Pb₂Sn₂TeSSe₂ [Cm, No. 8], 2 + 2 superlattice by r²SCAN+rVV10 → mean S–neighbor distance (3 nearest neighbors) 2.754 Å, mean Te–neighbor distance (3 nearest neighbors) 3.017 Å